Computed values

Y₅In₂Si in Pbam by DFT (r2SCAN) (remark: metallic, and in good metals electrons carry most of the heat) → bulk modulus divided by modulus of rigidity 1.95, v_l 3.99 km/s, S-wave velocity V_S 2.21 km/s, mean acoustic wave velocity 2.46 km/s, Θ_D 242 K, theoretical minimum κ_L 0.51 W/m-K
C₁₇H₁₄O₆S in P1̄ by r²SCAN+rVV10 → conduction-band effective mass 4.20 m0